Computed values

[MACE-MPA-0 (machine-learned potential)] BCuGaNaO4 in I-4 (remark: without LO-TO splitting): ω_max(Γ) = 833 1/cm
[SCAN+rVV10] ZrRhSb in F-43m, +1.5% biaxial strain in the (110) plane, other dimensions held: calculated VBM–CBM gap = 1.3 eV
[GGA-PBEsol] MnFe2Al3 in P4/mmm, at 8 GPa: volumetric change = -4.079 %
[PET-OMat-S (machine-learned potential)] IrTi5 in P4/mmm: bulk modulus K = 124 GPa